DFT results

Crystal & Space group & Case & measured & Functional & Result \\
\hline
Zn7Mo15TcO52(PO4) & P1 & - & - & DFT-r2SCAN & mean atomic volume 17.7 A^3/atom \\
Fe$_{2}$VAl & R3m & - & - & DFT-HSE06 & calculated band-gap energy 0.71 eV \\
Li$_{4}$Ca$_{2}$Si$_{2}$S$_{3}$ & R$\bar{3}$m & - & - & DFT-r2SCAN & magnetization M 0.00 μ_B/atom \\
Nb$_{2}$AuC & R$\bar{3}$m & - & - & DFT-r2SCAN & ρ$_{calc}$ 10.92 g cm⁻³; cohesive energy 6.43 eV per atom; DOS(E$_{F}$) 0.481 per eV per atom \\
Na$_{2}$BaSr$_{6}$Si$_{2}$S$_{7}$ & P2$_{1}$/m & - & - & r2SCANh & calculated min. direct gap 2.37 eV; calculated band gap with SOC 2.37 eV; ρ$_{calc}$ 3.32 g cm⁻³; decomposition energy (negative if stable) 40 meV atom⁻¹ \\
InGaAs2 & Pmn21 & - & Ga0.5In0.5As (alloy, F-43m): band gap = 0.72 eV (polycrystal, 300 K, direct, n = 5e16 to 2.5e18 cm-3, photoconductivity) & DFT-HSE06 & calculated band-gap energy 0.69 eV \\
MgMn3NiO8 & R-3m & - & - & r2SCAN+U & maximum local moment m$_{max}$ 2.69 Bohr magnetons; magnetisation μ$_{0M}$ 0.58 T; magnetic energy difference ΔE = E$_{other}$ − E$_{FM}$ (lowest-energy other order) -16 meV per magnetic atom \\
CdZn3Sb2N6 & P21 & (001) surface & - & r2SCAN+rVV10 & specific surface energy 1.30 J m-2 \\